Computed values

RhCo4Ni (P3m1, trigonal) was studied in DFT-LDA, where its density of states within about 0.2 eV of the Fermi level equals 1.206 states/eV per atom, its spin polarisation near the Fermi level equals -20.01 % and its largest spin moment on one atom equals 1.598 μB.

Within GAM, MoCo3Si4 (R3, rhombohedral) ((10-10) in-plane biaxial strain of +3%) (remark: doubtful: the average over energy may be far from the value at the Fermi level itself, and can even change the other way) is found to have a density of states within about 0.2 eV of the Fermi level of 0.819 states/eV per atom.

Fe3Cu2 (P-3m1) was studied in r2SCAN meta-GGA, where its density of states within about 0.2 eV of the Fermi level equals 0.789 states/eV per atom, its spin polarisation near the Fermi level equals -65.89 % and its largest spin moment on one atom equals 2.957 μB.

orthorhombic NiGe ([010]–[100] shear strain: +1.5%) was studied in vdW-DF2, where its density of states within about 0.2 eV of the Fermi level equals 0.325 states/eV per atom.